DFT results

IrIn₆Se₂S in #1, Se-site Br (BrSe) (5-fold site), 1 out of 6 | HSE06 (remark: doubtful: the average over energy may be far from the value at the Fermi level itself, and can even change the other way) | N(E) within ~0.4 eV of E_F: 0.116 states/eV per atom
MgY₂Cu₂ in #127, Y-site Lu (LuY), Lu doping level: 6.25% | r2SCAN | a-axis length: 7.622 Å | c-axis lattice parameter: 3.696 Å | mean dopant–neighbour distance over the 6 closest atoms: 2.875 Å | volume change per atom: -0.377 %
MgZn₂F₆ in #162, (10-10)-oriented surface, t_film = 8.8 Å | HSEsol | electron affinity χ: 2.8 eV
EuMg₂H₆ in #123, Mg-site Pb (PbMg), 1 out of 8 | PBEsol (remark: doubtful) | net μ_spin per cell: 27.85 Bohr magnetons | largest local magnetic moment (spin contribution): 6.637 Bohr magnetons
CsKIn₃ in #139 | PET-OMat-S (machine-learned potential) (remark: doubtful: the cell and its end members may not have kept one structure) | formation energy referenced to the I4/mmm phases of Cs₂In₃ and K₂In₃: 3.186 meV/atom
BaScCuSe₃ in #11 | HSE06 | minimum interatomic distance: 2.465 Å
Ta₃B₂ in #127 | r2SCAN | a-axis length: 6.183 Å | c-axis lattice parameter: 3.287 Å | ρ_calc: 14.92 g/cc | mean distance to the closest neighbouring atom: 2.241 Å | minimum interatomic distance: 1.896 Å [expt.: a = 6.184 Å (U3Si2 type), density = 15.01 g/cm³ (D5a, tetragonal)]
TaMoSe₃Te in #8, freestanding sheet, 1 monolayer | MS-B86bl (remark: doubtful: it includes the strain energy of another functional's geometry) | heat of formation: -0.6 eV per atom